Calculated properties

Q: What does rev-vdW-DF2//r2SCAN+rVV10 give for the reaction SiH3* → SiH2* + H* (decomposition of an adsorbed fragment; the group's H moves to a surface Si atom that is two bonds from its site) at the two atoms of one dimer (Si-SiH3 and Si-H) on otherwise clean Si (001)-2×1 surface with +3.0% in-plane lattice strain (2.51 nm² cell) (remark: not checked against measurements; a bare dimer is flat rather than buckled in some state; on this stretched face a flat dimer may be lower)?
A: The reaction energy to the product at the most stable site found is -0.68 eV.